crystal; symmetry; case; theory; D(E) averaged from about 0.2 eV below to about 0.2 eV above E_F [states/eV per atom]
W2Mo8Cr(100) slab; C2/m; 15.3 Å thick layer; r2SCAN; 0.714